With r2SCAN meta-GGA, we obtain for substitutional S on the O site in MgZnO₂ in Pmc2₁ (an ordered alloy, on the 2a site with 2 Mg + 2 Zn neighbours at a mean 1.98 Å) (remark: this charge state isn't settled) a nearest-neighbour S–O distance, charge state +3 of 1.65 Å and a distance of the S atom from the lattice site, charge +3 of 0.46 Å.